DFT results

According to DFT (PBEsol), ZrO2:(Zn,Mo) in the polar Pca2₁ phase, on 6.25% and 6.25% of cation sites respectively (stress-free, one quasi-random Zr28Zn2Mo2O64 cell, single domain, axis 1 the long one and 3 along the polarization as counted from fluorite) (remark: not checked against measurements) has a d33 of -2.4 pm/V, a d31 of -6.5 pm/V, a d32 of -3.3 pm/V, a d15 of -4.6 pm/V, a d24 of 12.0 pm/V and an effective thin-film piezoelectric constant d33,f, clamped in plane, along c of -5.23 pm/V.
At the r2SCAN meta-GGA level, an O atom (bonded to 3 In and 1 Zn; 2.56 Å from the defect) at an O vacancy with one H 4.1 Å away (charge -1; as H on metal; the missing O was bonded to 3 In and 1 Ga; the metals nearest to the vacant site are In at 1.6 Å, In at 1.7 Å, In at 2.5 Å, In at 3.3 Å and In at 3.4 Å) in amorphous In-Ga-Zn-O (In:Ga:Zn = 4:1:1) (remark: not checked against measurements; a learned potential made the glass; it may ionize in a larger cell; metals trap two of the electrons, and in HSE06 such forms are almost never as stable as charge +1; without the cell's charged background, about 0.2 eV higher per unit of positive charge; with the core hole its sign may differ) shows an O 1s XPS binding energy shift (initial-state approximation) referenced to the mean of all O sites in the defect-free film of -0.69 eV and an O 1s binding energy shift in the initial-state approximation, relative to the same atom without the defect of -0.59 eV.
According to r2SCAN+rVV10, a gain peak (mostly the symmetric C-H stretch of CH2 bonded to C and Zn) in the infrared difference spectrum (after less before, reacting groups only, field normal to the surface, 20 cm-1 line width) of the step ZnEt2 → ZnEt* + Et* on Ru(0001), with a quarter layer of O in hcp hollows (2×2) (1.0 nm² cell) (remark: not checked against measurements; the product may have lower forms) has an IR intensity gain per cell, expressed as a single line of equal peak height of 8.7 km/mol.
At the r2SCAN meta-GGA level, Sc on Al's site next to interstitial H in wurtzite AlN (space group P63mc) (in its lowest form at each charge) (remark: not checked against measurements) shows a lowest principal value of the defect elastic dipole, q = -1, Fermi energy at the valence-band maximum (expansion positive) of 8.1 eV, a middle of the three eigenvalues of the elastic dipole P, charge state q = -1, Fermi level pinned at the VBM, P > 0 for expansion of 15.9 eV and a highest elastic dipole principal value for the defect with charge -1, Fermi level at the top of the valence band (expansion positive) of 19.0 eV.
According to HSE06 on r2SCAN geometries, the O atom (of those within 4 Å) whose 1s level changes most at an O vacancy holding two H (charge 0) in amorphous In-Ga-Zn-O (In:Ga:Zn = 4:2:3) (remark: such values missed their lab check; a learned potential made the glass) has a mean abs(C_Q) of ¹⁷O over 6 sites of 3.83 MHz, a minimum absolute nuclear quadrupole coupling constant C_Q of oxygen-17 among 6 sites of 1.69 MHz, a max abs(C_Q) of ¹⁷O over 6 sites of 5.90 MHz and a standard deviation (1σ) of the magnitude of the ¹⁷O quadrupolar coupling constant C_Q over 6 sites of 1.93 MHz.
At the r2SCAN meta-GGA level, substitutional F_O in an a-HfO2/a-SiO2 stack between TiN(001) electrodes with an O excess of 1.7 nm⁻² (5.4 Å from the electrode's outer plane at interface 1 (with the amorphous HfO2), in the amorphous HfO2, at a site bonded to 4 Hf, 8.6×10¹³ per cm²) (remark: one site in one model; includes another atom's leaving its site) shows a q at EF of the electrode of 1 e, a number of electrons transferred from the defect to the electrode (Bader) of 0.51, a Bader charge on F of -0.82 e and a distance from the F atom to its nearest bonded neighbour, Hf of 2.230 angstrom.
At the LAK on r2SCAN geometries level, ZnSe (space group F-43m) doped with 3.4×10²⁰ cm⁻³ Al occupying 1.56% of the Zn sublattice (periodic array of neutral dopants, at the undoped r2SCAN lattice, no spin-orbit coupling) (remark: not checked against measurements) shows a Fermi energy measured from the bottom of the conduction band for rigid filling of the undoped host bands with as many electrons of 0.802 eV and a N(EF) of the undoped host with rigid bands filled to the same electron concentration of 9.2e+20 per eV per cm³.
At the LAK ΔSCF on r2SCAN geometries level, an O atom (neighbours Ga at 1.87 Å (which has 4 O), Ga at 1.94 Å (4 O), Zn at 2.06 Å (3 O), Zn at 2.07 Å (5 O); 3.0 Å from the defect) at an O vacancy (charge 0; the missing O was bonded to 2 Ga and 1 Zn; nearest metals Zn at 1.3 Å, Ga at 1.6 Å, Ga at 2.8 Å, Ga at 3.2 Å and Ga at 3.5 Å) in amorphous gallium-zinc oxide (2:1 Ga:Zn) (remark: not checked against measurements; a learned potential made the glass; includes a lasting rearrangement of the glass) shows a ΔBE(O 1s) relative to the O mean in the defect-free film of 0.14 eV.
According to rev-vdW-DF2, an ordered monolayer of the amine C8H19N (R-NH2 → RNH2*, R = octyl) on bare Rh(111) substrate (remark: this kind of calculation missed its lab check) has a most stable coverage by energy per molecule (among 4.02, 4.6 and 5.36) of 4.02 molecules/nm².
At the PBEsol on HSE06 geometries level, Ru on Ti's site in rutile TiO2 (space group P42/mnm) (charge +2, spin 1, about C2 symmetry, nucleus: O with 1 Ru at 1.80 Å and 2 Ti at 2.13 Å, 1.8 Å from the atom with the most spin) shows a ¹⁷O isotropic hyperfine coupling constant of -0.94 MHz, a ¹⁷O anisotropic HFCC A_aniso (A∥ = A_iso + 2A_aniso) of -9.55 MHz, an eQV_zz/h at the ¹⁷O nucleus of -3.15 MHz and a Voronoi spin population of the atom of 0.110 electrons.
At the r2SCAN ΔSCF level, an O atom (of a hydroxyl; neighbours Ga at 1.97 Å (which has 4 O), Ga at 2.04 Å (4 O), Zn at 2.09 Å (4 O); H at 1.002 Å; 1.0 Å from the defect) at interstitial H (charge -1; as a hydroxyl; nearest metals Ga at 2.3 Å, Zn at 2.6 Å, Ga at 2.6 Å, In at 2.8 Å and Zn at 2.9 Å) in amorphous In-Ga-Zn-O (In:Ga:Zn = 1:4:1) (remark: a learned potential made the glass; metals trap two of the electrons, and in HSE06 such forms are almost never as stable as charge +1; includes a lasting rearrangement of the glass; without the cell's charged background, about 0.2 eV higher per unit of positive charge) shows a ΔBE(O 1s) relative to the O mean in the defect-free film of 1.87 eV.
According to r2SCAN meta-GGA, RuSi (space group Pm-3m) (in shear on (112) along [-1-11], other stresses relaxed) (remark: past the first instability in r2SCAN) has a lowest phonon frequency on a small supercell's q-grid at shear strain γ = 17.5% (zone-center acoustic modes omitted, negative for an unstable mode) of -1.33 THz.
According to LAK ΔSCF on r2SCAN geometries, a Ga atom (neighbours O at 1.87, 1.89, 1.95 and 1.98 Å; H at 1.93 Å; nearest metal In at 3.03 Å; 1.93 Å from the defect) at an O vacancy with one H 2.6 Å away (charge -1; as H on metal; the missing O was bonded to 3 In and 1 Ga; the metals nearest to the vacant site are In at 1.7 Å, Ga at 2.2 Å, In at 2.2 Å, Ga at 2.5 Å and Ga at 3.5 Å) in amorphous In-Ga oxide (In:Ga = 2:1) (remark: not checked against measurements; a learned potential made the glass; metals trap two of the electrons, and in HSE06 such forms are almost never as stable as charge +1; without the cell's charged background, about 0.2 eV higher per unit of positive charge) has a ΔBE(Ga 2p) relative to the Ga mean in the defect-free film of 0.16 eV.
According to r2SCAN meta-GGA, an ordinary carbon-carbon bond near the boundary between SiO2 and the polar faces of the 4H polytype of SiC (model 4) (1.1 Å into the 4H-SiC from interface 1, the Si face, (0001), of 4H-SiC against SiO2, total charge 0, reaction: C-C + H2S → C-SH + H-C) (remark: one path at one site in one model; an end point may not be fully relaxed; the path dips below its end; not checked against measurements) has an energy of the final state with respect to the neutral site plus free H2S of 2.83 eV.
At the RPBE level, Re (space group P6_3/mmc) (in tension along [2-1-10], other stresses relaxed) (remark: in r2SCAN the structure is unstable, or nearly so, even before it's strained; the structure may change to another form before the highest stress) shows a true stress σ at a tensile strain of 17.5% of 18.0 GPa.
At the collision-limit rate theory on ωB97M-V//ωB97X-D3(BJ) level, the gas-phase protolysis RhCl(PF3)2 + HN(CH3)2 → Rh(N(CH3)2)(PF3)2 + HCl (remark: this method missed its lab check on rates; no saddle was found, and the real rate may be far lower; the pair may be trapped as a complex) shows a decadic logarithm of an upper limit on the probability that a collision results in reaction at 100 °C in the high-pressure limit of -11.8, a decadic logarithm of an upper limit on the probability that a collision results in reaction at 200 °C in the high-pressure limit of -9.6, a decadic logarithm of an upper limit on the probability that a collision results in reaction at 300 °C in the high-pressure limit of -8.2 and a decadic logarithm of an upper limit on the probability that a collision results in reaction at 400 °C in the high-pressure limit of -7.2.
At the TASK on r2SCAN geometries level, diamond (Fd-3m) with As on 3.12% of the C sites (5.5×10²¹ cm⁻³) (periodic array of neutral dopants, at the undoped r2SCAN lattice, no spin-orbit coupling) (remark: not checked against measurements) shows an rms electron–impurity matrix element times supercell volume at momentum transfer 1.25 Å⁻¹, 0.34 eV from the band edge of 14 eV Å³.
According to RPBE//rev-vdW-DF2, the NH3 + O → NH2 + OH reaction with all species adsorbed on Si/Ti-terminated Ti5Si3(0001) (remark: the program warned about an electronic state; an adsorbed atom has sunk below the surface) has an Ea relative to separately adsorbed reactants of 1.59 eV.
According to LAK on r2SCAN geometries, an H atom (neighbours Ga at 1.55 Å (which has 4 O), Ga at 2.14 Å (4 O); nearest O at 2.52 and 2.52 Å; H at 2.26 Å) at an O vacancy holding two H (charge 0; as two H on metals; the missing O was bonded to 1 In and 2 Ga; nearest metals Ga at 2.0 Å, Ga at 2.2 Å, In at 2.7 Å, In at 3.4 Å and In at 3.6 Å) in amorphous In-Ga-Zn-O (In:Ga:Zn = 3:1:1) (remark: such values missed their lab check, which had only other elements; a learned potential made the glass) has a ²H quadrupole coupling constant C_Q of 0.090 MHz and a η (EFG) of 0.11.
According to LAK on r2SCAN geometries, an O atom (bonded to 1 In and 2 Ga; 2.86 Å from the defect) at an O vacancy holding one H (charge +1; as H on metal; the missing O was bonded to 3 Ga; nearest metals Ga at 1.7 Å, Ga at 1.9 Å, Ga at 2.2 Å, In at 3.2 Å and Ga at 3.7 Å) in amorphous In-Ga oxide (In:Ga = 1:2) (remark: such values missed their lab check; a learned potential made the glass; includes a lasting rearrangement of the glass) has a ¹⁷O quadrupole coupling C_Q (eQV_zz/h) of 4.35 MHz.
According to r2SCAN meta-GGA, an O atom (bonded to 4 Zn at 1.91 to 2.26 Å) in amorphous indium-zinc oxide (1:5 In:Zn) (defect-free, quenched sample 5) (remark: such values missed their lab check; a learned potential made the glass) has a ¹⁷O quadrupole coupling C_Q (eQV_zz/h) of -2.07 MHz and a η (EFG) of 0.65.
At the LAK on r2SCAN geometries level, an In atom (bonded to 6 O; 3.97 Å from the defect) at an O vacancy holding two H (charge 0; as two H on metals; the missing O was bonded to 2 In and 1 Ga; nearest metals Ga at 1.8 Å, In at 2.1 Å, In at 2.5 Å, Ga at 3.0 Å and Zn at 3.0 Å) in amorphous In-Ga-Zn-O (In:Ga:Zn = 2:3:1) (remark: such values missed their lab check, which had only other elements; a learned potential made the glass) shows an indium-115 quadrupolar coupling C_Q of -113 MHz.
At the r2SCAN meta-GGA level, a substitutional Rh impurity at the Ge site in rutile GeO2 (in its lowest form at each charge) (remark: the supercell may bias an open shell's anisotropy; not checked against measurements) shows a lowest principal value of the force dipole tensor at defect charge q = 0 (positive when it dilates the crystal) of 4.0 eV, a middle principal value of the elastic dipole tensor Pij at q = 0 (positive = expands the crystal) of 5.0 eV and a highest principal component of the elastic dipole tensor, P_max (charge state 0, positive for expansion of the host) of 11.1 eV.
At the PBE0-D3(BJ)/SMD//B3LYP-D4 level, the cleavage of the Si-N bond in Si(NHSiH3)2(NH2)-NH2 (Si3N4 cluster model) by aqueous F⁻ in the presence of NH4⁺ (3 further explicit waters, etchant at 1 mol/L, its parts already together, associative path) (remark: this method missed its lab check; the change with temperature is unreliable; ωB97M-V's Si-N barriers are far below those from measured etch rates) shows a per-bond log10 TST rate (rate in s⁻¹) for 1 M preassociated etchant at T = 80 °C of 4.5.
At the PBEsol ΔSCF on r2SCAN geometries level, a substitutional Re impurity at the Hf site in monoclinic HfO2 (charge +3, atom: Hf with 7 O at 2.03 to 2.29 Å, 4.0 Å from the defect) (remark: such values missed their lab check, which had only other elements; the frozen core may make Hf's shifts 10 to 20% too large) shows a Hf 4f binding energy shift with respect to the pristine bulk of 0.74 eV.
According to r2SCAN meta-GGA, interstitial W in amorphous HfO2 (charge 0, mean over cells' lowest sites) (remark: a learned potential made the glass) has an atoms-in-molecules (AIM) charge on W of 0.89 e and a total spin moment M_tot of 0.5 Bohr magnetons.
According to PBEsol on rescaled r2SCAN geometries, an isolated [0001] nanowire with a diameter of 0.84 nm, made of Al3Ni2 (space group P-3m1) (20 atoms per repeat, as Al12Ni8, 300 K, current along the wire) (remark: not checked against measurements) has a G_ball of 7.37 G₀, a Sharvin conductance per unit cross section GSh/A of 1.03 ×10¹⁵ S/m², a ballistic conductance per unit area normalised by its bulk value of 2.23 and a fraction of bulk conductivity at the same constant scattering time of 1.18.
At the HISS level, the nitrogen-vacancy–hydrogen complex near the interface of Si3N4-capped polar GaN (1.5 Å into the amorphous Si3N4 from interface 1, the Ga face, (0001), of GaN against Si3N4) (remark: one site in one model; a metastable level in HSE06; the passivant doesn't stay bonded at the defect; the defect moves or rebonds away from this site; the same calculation in HSE06 missed its lab check) shows a (+2/+1) charge transition level above the VBM of GaN of 2.71 eV and a (+1/0) charge transition level above the VBM of GaN of 1.43 eV.
At the r2SCAN+rVV10 level, an antiparallel bilayer of H-WTe2 on HfS2 in AbC CbC stacking (sites lettered from the bottom, anions in capitals, strained to a common lattice) (remark: not checked against measurements; rough, as the gap is nearly or fully closed) shows an energy relative to AbC AcA stacking of 79.66 meV per unit cell, an interlayer gap Δz between the interfacial atomic planes of 3.864 angstrom and an electrostatic potential offset between vacuum plateaus (top minus bottom) of 283.0 mV.
According to HSE06 hybrid DFT, interstitial Ar in ZnTe (space group F-43m) (remark: a lower state may be missing; this method missed its lab check) has an only stable charge state q of 0.00 e.
At the r2SCAN+rVV10 on rev-vdW-DF2 geometries level, an ordered monolayer of the phosphonic acid C8H19O3P (R-PO(OH)2 → RPO3H* + H*, R = octyl, H* on a surface anion) on bare MgO(100) (3.25 molecules per nm², 2 per cell) (remark: not checked against measurements) shows an average reaction energy per adsorbate (uncoated surface and gas as reference, negative = favourable) of -3.07 eV.
At the HSE06 hybrid DFT level, a substitutional Ru impurity at the La site in rhombohedral perovskite AlLaO3 shows a no-phonon line energy for electron trapping by the defect in charge state 0 of 2.80 eV, a reorganization energy for electron capture by the q = 0 defect of 1.07 eV, an avg. phonon energy (e⁻ capture at q = 0) of 65 meV, a lower limit of the Huang-Rhys parameter for electron capture at q = 0 of 16.5, a classical electron capture barrier for charge state 0 of 0.70 eV and an emission maximum assuming radiative electron capture by a center of charge 0 of 1.73 eV.